crystal & system & method & remark & initial-state In 1s binding-energy shift (relative to its element's mean in the defect-free film) [eV] & initial-state In 1s binding-energy shift (relative to the same atom without the defect) [eV] \\
\hline
amorphous In-Ga-Zn oxide (In:Ga:Zn = 2:1:1) & In atom (bonded to 5 O and 1 H; to 6 O without the defect; 1.91 Å from the defect) at interstitial H (charge -1; as H on metal; nearest metals Zn at 1.7 Å, In at 1.9 Å, In at 2.6 Å, Zn at 2.7 Å and In at 3.0 Å) & r²SCAN & not checked against measurements; a learned potential made the glass; usually not the lowest form at this charge; without the cell's charged background, about 0.2 eV higher per unit of positive charge; with the core hole its sign may differ & 0.16 & -0.06 \\
a-InGaZnO$_4$ (low density, 5.24 g/cc) & In atom (bonded to 5 O; 3.72 Å from the defect) at interstitial H (charge -1; as H on metal; nearest metals In at 1.8 Å, In at 2.9 Å, Zn at 3.3 Å, In at 3.4 Å and Zn at 3.5 Å) & r²SCAN & not checked against measurements; a learned potential made the glass; usually not the lowest form at this charge; without the cell's charged background, about 0.2 eV higher per unit of positive charge; with the core hole its sign may differ & -0.16 & -0.12 \\
amorphous oxide with a metal composition of In:Ga:Zn = 4:1:1 & In atom (neighbours O at 2.11, 2.11, 2.20, 2.21, 2.27 and 2.38 Å; nearest metal In at 3.30 Å; 2.59 Å from the defect) at interstitial H (charge +1; as a hydroxyl; nearest metals In at 2.3 Å, In at 2.6 Å, Zn at 2.6 Å, In at 2.6 Å and In at 2.8 Å) & r²SCAN & not checked against measurements; a learned potential made the glass; without the cell's charged background, about 0.2 eV higher per unit of positive charge; with the core hole its sign may differ & -0.17 & 0.40 \\
amorphous oxide with a metal composition of In:Ga:Zn = 1:1:4 & In atom (bonded to 5 O and 1 H; to 5 O without the defect; 2.21 Å from the defect) at interstitial H (charge -1; as H on metal; nearest metals Ga at 1.6 Å, In at 2.2 Å, Zn at 2.5 Å, In at 3.4 Å and Ga at 3.5 Å) & r²SCAN & not checked against measurements; a learned potential made the glass; usually not the lowest form at this charge; includes a lasting rearrangement of the glass; without the cell's charged background, about 0.2 eV higher per unit of positive charge; with the core hole its sign may differ & -0.04 & -0.06 \\